First-principles data

Compound & Method & Remark & ΔH$_{rxn}$ at 298 K [kJ mol⁻¹] & Gibbs free energy of reaction at 100 °C and 1 bar [kJ mol⁻¹] & Gibbs free energy of reaction at 200 °C and 1 bar [kJ mol⁻¹] & Gibbs free energy of reaction at 300 °C and 1 bar [kJ mol⁻¹] & Gibbs free energy of reaction at 400 °C and 1 bar [kJ mol⁻¹] \\
\hline
gas-phase protolysis TaH3Cp2 + HCOOH → TaH2(HCOO)Cp2 + H2 & ωB97M-V//ωB97X-D3(BJ) & this method missed its lab check on transition metals' reaction enthalpies & -54.1 & -34.3 & -29.3 & -24.7 & -20.2 \\